Calculated properties

formula  space group  system  functional  remark  result
orthorhombic Au4In  Imma, no. 74  -  r2SCAN-L  -  density of states within about 0.2 eV of the Fermi level 0.310 states/eV per atom
tetragonal PdTl6  P4/mmm, no. 123  lattice parameters set to PdIn6 values  WC  -  density of states within about 0.2 eV of the Fermi level 0.513 states/eV per atom
RaSrCaFeO6  F-43m  -  HSE06 hybrid DFT  -  density of states within about 0.2 eV of the Fermi level 0.302 states/eV per atom; spin polarisation near the Fermi level -100 %; largest spin moment on one atom 2.634 μB
tetragonal CrCo7  P4/mmm, no. 123  (001) plane strained biaxially by -1.5%  DFT (PBEsol)  doubtful  density of states within about 0.2 eV of the Fermi level 1.247 states/eV per atom; spin polarisation near the Fermi level -50.59 %; largest spin moment on one atom 1.626 μB; energy relative to the unstrained cell 4.845 meV/atom; mean in-plane stress, positive in tension -4.717 GPa
tetragonal SrYFe2O5  P4/mmm, no. 123  -  HSE12s  -  density of states within about 0.2 eV of the Fermi level 0.051 states/eV per atom; spin polarisation near the Fermi level -100 %; largest spin moment on one atom 4.038 μB
hexagonal HfCuIn  P-62m, no. 189  under biaxial strain of +1.5% in the (0001) plane, other dimensions fixed  DFT (PBEsol)  -  density of states within about 0.2 eV of the Fermi level 0.398 states/eV per atom; energy relative to the unstrained cell 6.560 meV/atom; mean in-plane stress, positive in tension 4.043 GPa
rhombohedral Y4Ag2InGa  R-3m, no. 166  -  MS0  -  density of states within about 0.2 eV of the Fermi level 0.604 states/eV per atom
Sr2RhFeGe2  P-4m2  on the lattice of Sr2RhFeSi2  r2SCAN meta-GGA  -  density of states within about 0.2 eV of the Fermi level 0.860 states/eV per atom; spin polarisation near the Fermi level -25.33 %; largest spin moment on one atom 2.441 μB
trigonal InGa3N3Sb  P3m1, no. 156  -  DFT-LDA  -  density of states within about 0.2 eV of the Fermi level 0.179 states/eV per atom
monoclinic Ca2Fe2Sn2C  C2/m, no. 12  lattice parameters set to Ca2Fe2Ge2C values  r2SCAN meta-GGA  -  density of states within about 0.2 eV of the Fermi level 0.424 states/eV per atom
tetragonal HfIrIn5  P4/mmm, no. 123  -  r2SCAN+D3(BJ)+SOC  -  density of states within about 0.2 eV of the Fermi level 0.415 states/eV per atom
Cu3Au-type PtCu3  -  +1.5% uniaxial strain parallel to [110]  r2SCAN+SOC  -  density of states within about 0.2 eV of the Fermi level 0.457 states/eV per atom
monoclinic Ga3Al2N4As  Cm, no. 8  -  r2SCAN meta-GGA  -  density of states within about 0.2 eV of the Fermi level 0.032 states/eV per atom
Fe3Ir2Ni5  P3m1  +3% uniaxial strain along [0001]  DFT (PBEsol)  -  density of states within about 0.2 eV of the Fermi level 1.326 states/eV per atom; spin polarisation near the Fermi level -23.39 %; largest spin moment on one atom 2.567 μB; energy relative to the unstrained cell 8.931 meV/atom; uniaxial stress, positive in tension 8.263 GPa
Ta4Mn3  I4/mmm  on the lattice of Ta4Mo3  DFT (PBEsol)  -  density of states within about 0.2 eV of the Fermi level 0.298 states/eV per atom
trigonal In3GaN3Sb  P3m1, no. 156  -  HSE06 hybrid DFT  -  density of states within about 0.2 eV of the Fermi level 0.139 states/eV per atom
monoclinic CoNi3Ge2Si2  Pm, no. 6  -  rSCAN  -  density of states within about 0.2 eV of the Fermi level 0.289 states/eV per atom
rhombohedral YNiAl4Sn2  R-3m, no. 166  lattice parameters set to YNiAl4Ge2 values  DFT (PBEsol)  -  density of states within about 0.2 eV of the Fermi level 0.216 states/eV per atom
tetragonal BaPbTa2O6  P4/mmm, no. 123  (001) plane strained biaxially by +2%  vdW-DF3-opt1  -  density of states within about 0.2 eV of the Fermi level 0.362 states/eV per atom
rhombohedral Hf2Mn3Ir  R-3m, no. 166  parallel spins  r2SCAN meta-GGA  -  density of states within about 0.2 eV of the Fermi level 0.686 states/eV per atom; spin polarisation near the Fermi level 32.38 %; largest spin moment on one atom 2.268 μB
Pb3Te4  R-3m  -  vdW-DF-cx  -  density of states within about 0.2 eV of the Fermi level 0.671 states/eV per atom
orthorhombic LuZn2Ga  Cmcm, no. 63  -  mBEEF  -  density of states within about 0.2 eV of the Fermi level 0.269 states/eV per atom
tetragonal NaVCoP2  I-4m2, no. 119  -  DFT (PBEsol)  -  density of states within about 0.2 eV of the Fermi level 0.701 states/eV per atom; spin polarisation near the Fermi level -19.02 %; largest spin moment on one atom 0.659 μB; magnetocrystalline anisotropy (positive for an easy axis) -0.011 meV/atom; magnetocrystalline anisotropy per volume (positive for an easy axis) -0.117 MJ/m³; orbital moment of the most magnetic element 0.005 μB
TaCoNiAl  F-43m  -  BLYP  -  density of states within about 0.2 eV of the Fermi level 1.035 states/eV per atom; mean Fermi velocity 2.191 10⁵ m/s